Calculated properties

At the r²SCAN level, La2Ni2O3N (space group Fmmm) shows a lowest optical phonon at the zone centre (negative if imaginary) of -102.9 cm⁻¹.